First-principles data

When NbW₂Mo₃ in C2/m, no. 12 (-0.8% biaxial strain in the (001) plane) is calculated with DFT (LDA), the longest Mo bond length in the first coordination shell is 2.734 Å and the lattice strain perpendicular to the (001) planes is 0.646 %.
When titanium orthosilicate in P6₃, no. 173 is calculated with DFT-PBEsol (remark: doubtful), the theoretical energy gap is 4.09 eV.
When ScGaN2 in P4/mmm is calculated with DFT-PBEsol, the cell volume per atom is 10.5 Å³/atom.
When ZnSnO3 in R32 (at 5 GPa) is calculated with DFT-PBEsol, the directionally averaged hole effective mass (harmonic mean) is 1.629 m₀.
We ran PBE+D3(BJ) on WMo3Te8 in Pm (+3% biaxial strain in the (001) plane) and found that its cell volume per atom is 24.9 Å³/atom.
When ordered Mg₀.₅Zn₀.₅O in P3m1, no. 156 is calculated with LAK, the cell volume per atom is 12.1 Å³/atom.
When h-BN in P63/mmc (+1% biaxial strain in the (0001) plane) is calculated with rev-vdW-DF2, the strain-induced change in total energy is 5.688 meV per atom and the average in-plane stress (tensile positive) is 10.29 GPa.
We ran PET-OMAD-S (machine-learned potential) on CuAl in P6̄m2, no. 187 (-2.25% uniaxial strain along [0001]) (remark: without LO-TO splitting) and found that its ω_max(Γ) is 323 1/cm.
We ran DFT-PBEsol on caesium silver indium chloride double perovskite (-2% uniaxial strain along [111]) (remark: doubtful) and found that its directionally averaged hole effective mass (harmonic mean) is 0.611 m₀.
When GeSi₂C₂Sn in Cm, no. 8 is calculated with PET-OMat-S (machine-learned potential), the cell volume per atom is 15.4 Å³/atom.
When epsilon-indium(II) selenide in P6̄m2, no. 187 is calculated with optB88-vdW, the cell volume per atom is 30.8 Å³/atom.
We ran DFT-PBE on ordered Sn₀.₃₇₅Si₀.₆₂₅ in C2/c, no. 15 (-1.2% uniaxial strain along [100]) and found that its longest Si bond length in the first coordination shell is 2.654 Å and its average transverse strain is 0.256 %.
When Ga₅SbP₂As₄ in R3, no. 146 is calculated with MACE-MPA-0 (machine-learned potential), the elastic stiffness constant C44 is 19.41 GPa.
We ran DFT-PBEsol on ZrV2H4 in I41/a (+3.6% biaxial strain in the (110) plane) and found that its theoretical energy gap is 0.00 eV.
We ran PET-OMAD-S (machine-learned potential) on SnSi5Ge6 in C2 and found that its enthalpy of formation is 0.03 eV/atom.
When ordered Hf₀.₅Zr₀.₅O₂ in P4̄m2, no. 115 (at 4 GPa) is calculated with HSE06@PBE, the theoretical direct gap Eg,dir is 6.428 eV.
We ran optB88-vdW on ordered W₀.₅Mo₀.₅S₂ in P6̄m2, no. 187 (-1% uniaxial strain along [11-20]) and found that its directionally averaged hole effective mass (harmonic mean) is 0.744 m₀, its strain-induced change in total energy is 1.218 meV per atom and its uniaxial stress (+ tensile, − compressive) is -2.156 GPa.
When Li₆MnO₄ in P4₂/nmc, no. 137 is calculated with PBE+U, the largest on-site spin moment is 4.500 μB.
We ran PBEsol+D3(BJ) on ordered CdI₁.₅Cl₀.₅ in R3̄m, no. 166 (+1.6% biaxial strain in the (0001) plane) and found that its me* is 0.46 m₀.
When marcasite-type FeP2 in Pnnm (+1.5% biaxial strain in the (001) plane) is calculated with DFT-PBEsol, the theoretical direct gap Eg,dir is 0.647 eV.
When KLaSn₂O₆ in P4/mmm, no. 123 (-1% uniaxial strain along [001]) is calculated with DFT-PBEsol, the length of lattice vector a is 4.060 Å, the unit-cell parameter c is 8.103 Å, the density is 6.358 g/cm³, the average nearest-neighbour interatomic distance is 2.181 Å, the shortest bond length from Sn to its first coordination sphere is 1.997 Å and the longest Sn bond length in the first coordination shell is 2.054 Å.
We ran DFT-PBEsol on cubic LaAlO3 in Pm-3m (-1% biaxial strain in the (111) plane) and found that its frequency of the lowest Γ-point optical mode (negative values denote imaginary frequencies) is 150.5 1/cm.
When Cd₂HgS₂Te in P3m1, no. 156 is calculated with DFT-PBEsol, the cell volume per atom is 27.7 Å³/atom.
We ran MACE-MPA-0 (machine-learned potential) on Li₃Cu₅O₄ in C2, no. 5 and found that its cell volume per atom is 12.9 Å³/atom.
We ran PBE+D3(BJ) on HfSnSe₃Te in Cm, no. 8 (+2% biaxial strain in the (100) plane) and found that its average DOS within approximately ±0.2 eV of the Fermi level is 0.376 states/eV per atom and its average in-plane stress (tensile positive) is 1.729 GPa.
We ran DFT (LDA) on Ta3VO10 in Pm (+1.2% biaxial strain in the (001) plane) and found that its cell volume per atom is 13.2 Å³/atom.
When La₂CdSn in Amm2, no. 38 is calculated with DFT-PBE, the density is 6.537 g/cm³, the average nearest-neighbour interatomic distance is 3.173 Å, the length of lattice vector a is 4.613 Å, the cell length b is 4.653 Å, the unit-cell parameter c is 12.04 Å and the ⟨d⟩ from the Sn site to its 2 NNs is 2.987 Å.
When tetragonal bismuthyl bromide in P4/nmm, no. 129 (+2.4% biaxial strain in the (001) plane, other dimensions held) is calculated with DFT (r2SCAN), the theoretical energy gap is 2.33 eV. Experiment gives unstrained BiOBr (P4/nmm) a band gap of 2.7 eV.
When CdCoF₄ in Cmmm, no. 65 is calculated with DFT-PBEsol, the total magnetic moment per atom is 0.50 μB/atom.
When CsKZnSe₂ in P4̄m2, no. 115 is calculated with vdW-DF-C09, the theoretical energy gap is 0.69 eV.
When Nb₂Se₅ in Pmm2, no. 25 is calculated with DFT-PBE, the average DOS within approximately ±0.4 eV of the Fermi level is 0.480 states/eV per atom.
We ran GW (G₀W₀@PBE) on In₂GaAlO₆ in P6̄m2, no. 187 and found that its theoretical energy gap is 3.07 eV.